formula & symmetry & method & hole effective mass (harmonic mean over directions) [m0] \\
\hline
Ga1 Sc1 Se2 Te1 & R3m, rhombohedral & r2SCAN+rVV10 & 0.597 \\